DFT results

compound  symmetry  system  lab value  theory  calculated energy band gap [eV]
MgCdTe2  R3m  -  -  HSE06  2.22
CdGa4As4S  R3m  -  -  HSE06+D3  1.47
Mg3WN4  Pmn21  -  -  HSE06  4.83
Pd2Au  Immm  -  -  r2SCAN  0.00
α-bismuth orthotantalate  -  -  BiTaO4 (phase not stated): band gap = 2.7 eV  HSE06  4.46
Cd3(AsO4)2  P21/c  -  -  HSE06  3.50
K6MgO4  P6_3mc  -  -  HSE06  3.22
ThZnAsN  P4/nmm  start: r²SCAN  -  GW (G0W0@r²SCAN)  1.20
TiSbO4  P-1  -  -  HSE06  2.52
Sr2Ir2CuSi3  Amm2  -  -  r2SCAN  0.00
BiCrO4  I4_1/amd  -  -  HSE06  1.40
PbSc2Te4  Pnma  -  -  HSE06  1.20
La2SbO  P4/nmm  -  -  r2SCAN  0.00
Sb4PTe7  P-3m1  -  -  rev-vdW-DF2  0.00
Sr4V4O11  R-3m  -  -  r2SCAN  0.12
LiY2TlO  P4/mmm  -  -  HSE06  0.00